DFT results

r²SCAN+rVV10 gives Ba2SrCaSe4 (P2/m) a C46 of 11.1 GPa.
DFT (r2SCAN) gives NdMgSi₂ (I4₁/amd) a C11 of 143 GPa, a C12 of 39.3 GPa, a C13 of 39.4 GPa, a C33 of 189 GPa, a C44 of 54.1 GPa and a C66 of 60.1 GPa.
r²SCAN+rVV10 predicts that Sc₃In₂Te₆ (C2/m) has a C46 of 8.7 GPa.
DFT (r2SCAN) predicts that Y₄FeZn (C2/c) has a C11 of 76.5 GPa, a C12 of 30.1 GPa, a C13 of 36.8 GPa, a C22 of 79.0 GPa, a C23 of 33.8 GPa and a C33 of 64.0 GPa.
DFT (r2SCAN) gives Ba₃RhC₄ (C2/m) a C44 of 19.1 GPa, a C55 of 27.9 GPa, a C66 of 9.5 GPa, a C15 of -21.8 GPa, a C25 of 9.6 GPa and a C35 of 11.8 GPa.
r²SCAN+rVV10 predicts that (NH₄)₂TiP₄O₁₃ (P1̄) has a C24 of 7.0 GPa, a C25 of 2.0 GPa, a C26 of -8.1 GPa, a C34 of 4.0 GPa, a C35 of 0.5 GPa and a C36 of -1.3 GPa.
DFT (r2SCAN) gives Y6CAs2 (P21/c) a C11 of 102 GPa, a C12 of 42.2 GPa, a C13 of 33.9 GPa, a C22 of 131 GPa, a C23 of 53.0 GPa and a C33 of 102 GPa.
r²SCAN+rVV10 gives BaP₂ (P2₁/c) a C11 of 76.6 GPa, a C12 of 26.9 GPa, a C13 of 24.3 GPa, a C22 of 60.4 GPa, a C23 of 23.6 GPa and a C33 of 96.0 GPa.
r²SCAN+rVV10 gives BaAg₂InSe₄ (I4̄2m) a C11 of 94.9 GPa, a C12 of 60.2 GPa, a C13 of 26.6 GPa, a C33 of 53.9 GPa, a C44 of 14.9 GPa and a C66 of 24.5 GPa.
DFT (r2SCAN) predicts that Y₃Rh₉Sn₃As₂ (P6̄2m) has a C11 of 249 GPa, a C12 of 104 GPa, a C13 of 126 GPa, a C33 of 254 GPa and a C44 of 68.9 GPa.
DFT (r2SCAN) gives Y₂CuZn₂ (C2/m) a C11 of 90.7 GPa, a C12 of 60.5 GPa, a C13 of 51.5 GPa, a C22 of 119 GPa, a C23 of 54.6 GPa and a C33 of 111 GPa.
DFT (r2SCAN) gives Sc₂Ru₅InB₂ (P4/mbm) (remark: elastically unstable) a C11 of 199 GPa, a C12 of 274 GPa, a C13 of 139 GPa, a C33 of 375 GPa, a C44 of 103 GPa and a C66 of 85.0 GPa.
DFT (r2SCAN) predicts that La₄PtGa₃ (Pmm2) has a C44 of 9.7 GPa, a C55 of 14.7 GPa and a C66 of 33.1 GPa.
DFT (r2SCAN) gives CuSc₂(P₂O₇)₂ (P2₁/c) a C46 of 8.1 GPa.
r²SCAN+rVV10 predicts that NaLiPuCl₆ (P3̄1c) has a C11 of 40.1 GPa, a C12 of 18.0 GPa, a C13 of 14.6 GPa, a C33 of 30.4 GPa, a C44 of 11.5 GPa and a C15 of 2.7 GPa.
DFT (r2SCAN) gives KTaV₂O₈ (Pnma) a C44 of 5.2 GPa, a C55 of 25.7 GPa and a C66 of 28.5 GPa.